{"formula": "PbHg4S5", "sg": "I-4m2, tetragonal", "xc": "DFT (r2SCAN)", "E_form [eV atom⁻¹]": -0.23}
{"formula": "FeSi2", "sg": "P4/mmm", "experiment": "formation enthalpy = -77.8 kJ/mol, or -0.269 eV/atom (tetragonal)", "xc": "RPA@PBEsol", "remark": "doubtful: it includes the strain energy of another functional's geometry", "E_form [eV atom⁻¹]": -0.25}
{"formula": "Mg5Cu3", "sg": "Cmmm, orthorhombic", "xc": "DFT (PBEsol)", "E_form [eV atom⁻¹]": -0.01}
{"formula": "Nb3GaC2", "sg": "P6_3/mmc, hexagonal", "xc": "OFR2", "remark": "doubtful: it includes the strain energy of another functional's geometry", "E_form [eV atom⁻¹]": -0.67}
{"formula": "NaScTe2", "sg": "R-3m, rhombohedral", "xc": "MACE-MPA-0 (machine-learned potential)", "E_form [eV atom⁻¹]": -1.22}
{"formula": "Pt5NiAg4", "sg": "P4/mmm", "xc": "WC", "E_form [eV atom⁻¹]": 0.02}
{"formula": "Pd3Ta2S8", "sg": "P-3m1", "xc": "optB88-vdW", "remark": "doubtful: it includes the strain energy of another functional's geometry", "E_form [eV atom⁻¹]": -0.79}
{"formula": "InNbPt2", "sg": "P4/mmm, tetragonal", "xc": "DFT (r2SCAN)", "E_form [eV atom⁻¹]": -0.58}
{"formula": "ZrTiCu", "sg": "Cmmm, orthorhombic", "xc": "optB88-vdW", "remark": "doubtful: it includes the strain energy of another functional's geometry", "E_form [eV atom⁻¹]": -0.10}
{"formula": "V2Al", "sg": "I4/mcm, tetragonal", "xc": "SOGGA", "E_form [eV atom⁻¹]": 0.10}
{"formula": "Cd3Cu3TeS3Se2", "sg": "Cm, monoclinic", "xc": "DFT (r2SCAN)", "E_form [eV atom⁻¹]": -0.44}
{"formula": "Hg2MgSeTe2", "sg": "P3m1", "xc": "DFT (r2SCAN)", "E_form [eV atom⁻¹]": -0.55}
{"formula": "magnesium gallium selenide", "sg": "R3m, rhombohedral", "xc": "LAK", "remark": "doubtful: it includes the strain energy of another functional's geometry", "E_form [eV atom⁻¹]": -0.74}
{"formula": "Ba4Hf3RuO12", "sg": "P4/mmm, tetragonal", "xc": "SevenNet-0 (machine-learned potential)", "E_form [eV atom⁻¹]": -3.00}
{"formula": "LaAlSi2", "sg": "P-3m1, trigonal", "xc": "r²SCAN-L", "remark": "doubtful: it includes the strain energy of another functional's geometry", "E_form [eV atom⁻¹]": -0.53}
{"formula": "In9SnBi2", "sg": "P4/mmm", "xc": "DFT (PBEsol)", "E_form [eV atom⁻¹]": 0.01}
{"formula": "UCuSb2", "sg": "P4/nmm, tetragonal", "xc": "DFT (r2SCAN)", "E_form [eV atom⁻¹]": -0.41}
{"formula": "C4H7BrAtNS2", "sg": "Cc, monoclinic", "xc": "PET-MAD-S 1.6 (machine-learned potential)", "E_form [eV atom⁻¹]": -0.16}
{"formula": "PbHg4Te5", "sg": "I-4m2, tetragonal", "xc": "AM05", "E_form [eV atom⁻¹]": -0.18}
{"formula": "FeNi7", "sg": "P-6m2", "xc": "DFT (PBEsol)", "E_form [eV atom⁻¹]": -0.02}
{"formula": "Ni9InSn2", "sg": "P4/mmm, tetragonal", "xc": "DFT (PBEsol)", "E_form [eV atom⁻¹]": -0.18}
{"formula": "HfPd4Sn3", "sg": "R-3m", "xc": "WC", "E_form [eV atom⁻¹]": -0.54}
{"formula": "In3GaTe4", "sg": "Pmmm, orthorhombic", "xc": "PET-OMAD-S (machine-learned potential)", "E_form [eV atom⁻¹]": -0.27}
{"formula": "Pb6CdS7", "sg": "I4/mmm, tetragonal", "xc": "DFT (r2SCAN)", "E_form [eV atom⁻¹]": -0.67}
{"formula": "Cu2HgSiSeTe3", "sg": "Cm", "xc": "rev-vdW-DF2", "remark": "doubtful: it includes the strain energy of another functional's geometry", "E_form [eV atom⁻¹]": -0.10}
{"formula": "Ti4S5Te3", "sg": "Pm, monoclinic", "xc": "MS-PBEl", "remark": "doubtful: it includes the strain energy of another functional's geometry", "E_form [eV atom⁻¹]": -1.09}
{"formula": "LuCo", "sg": "Cmcm, orthorhombic", "xc": "DFT (LDA)", "remark": "doubtful: it includes the strain energy of another functional's geometry", "E_form [eV atom⁻¹]": -0.27}
{"formula": "NiAgCuAl", "sg": "Pmmm, orthorhombic", "xc": "SCAN", "remark": "doubtful: it includes the strain energy of another functional's geometry", "E_form [eV atom⁻¹]": -0.18}
{"formula": "WSnS3Se", "sg": "Pm", "xc": "DFT (r2SCAN)", "remark": "doubtful: it includes the strain energy of another functional's geometry", "E_form [eV atom⁻¹]": -0.44}
{"formula": "Al2V3Mo2", "sg": "R-3m, rhombohedral", "xc": "hybrid DFT (HSE06)", "E_form [eV atom⁻¹]": -0.23}
{"formula": "Co5Cu2Al7", "sg": "Cmmm, orthorhombic", "xc": "PET-OMat-S (machine-learned potential)", "E_form [eV atom⁻¹]": -0.48}
{"formula": "Pb2Hg3S4Se", "sg": "Imm2, orthorhombic", "xc": "DFT (r2SCAN)", "E_form [eV atom⁻¹]": -0.26}